Calculated properties

Crystal	Symmetry	Method	States at the Fermi level [per eV per atom]
Nb4As3	No. 63	DFT-r2SCAN	0.50
La6BiSb2Se3	No. 12	r2SCAN+rVV10	0.45
LaPt4Bi	No. 216	DFT-r2SCAN	0.39
CrRu6Ir2	No. 12	DFT-r2SCAN	0.87
CuRh2Se4	No. 227	DFT-r2SCAN	0.75
V6ZnAl	Amm2	DFT-r2SCAN	0.74
Cs3ZnF6	C2/m	DFT-r2SCAN	0.50
Hf2CP	No. 166	DFT-r2SCAN	0.29
Sc2MgSn2	No. 127	DFT-r2SCAN	0.37
Ta6ReTc	No. 139	DFT-r2SCAN	0.56
CoPdP	P4/nmm	DFT-r2SCAN	0.23
Ni9RuGa2	No. 123	DFT-r2SCAN	0.69
beta-Au2Al	-	DFT-r2SCAN	0.24
Ba3LaSn2O9	P-3m1	DFT-r2SCAN	0.51
Sr3Sc2ZrAs6	No. 12	r2SCAN+rVV10	0.41
Nb3As2	No. 83	DFT-r2SCAN	0.55
NpC	No. 166	DFT-r2SCAN	0.67
Ba3RhAg	No. 11	DFT-r2SCAN	0.44
Ni7In3	No. 12	DFT-r2SCAN	0.49
Y2Ni2B2CN	No. 99	DFT-r2SCAN	0.39
Ni2PdZn4	I4/mmm	DFT-r2SCAN	0.35
MnFeAlB2	No. 38	DFT-r2SCAN	0.24
MgMn2Fe2(PO4)4	No. 6	r2SCAN+U	0.21
Y6MgZn2	No. 71	DFT-r2SCAN	0.87
Y2CuAl	No. 225	DFT-r2SCAN	0.64
Pr3Ni6Ga2	Im-3m	DFT-r2SCAN	0.65
Ni7Sn2GeAs2	No. 139	DFT-r2SCAN	0.30
MgAu14Ge	No. 38	DFT-r2SCAN	0.33
PtB	No. 139	DFT-r2SCAN	0.087
Co2Ni5Cu2	No. 12	DFT-r2SCAN	0.79
Pu2Ir3Zn	R-3m	DFT-r2SCAN	1.24
HfZr3C3N	No. 160	DFT-r2SCAN	0.14